[r²SCAN on PBEsol geometries] CoSi₂ in Fm3̄m, randomly distributed C interstitials, concentration of 5.8 per 100 lattice sites, starting from the MLIP-selected site (remark: the interstitials may not be on their most stable site; many defects may have changed form on relaxing; not fully relaxed): change in energy per interstitial (if begun instead near sites of Co, with those atoms pushed between the sites) = 0.03 eV, change in energy per interstitial (if begun instead on the site that a DFT search chose) = -0.23 eV